Simulation summary

## VNbO5 (#129)
HSE06+D3(BJ) results
calculated minimum direct band gap: 2.792 eV

## TaRh2 (#71)
r²SCAN results
formation energy per atom: -0.45 eV/atom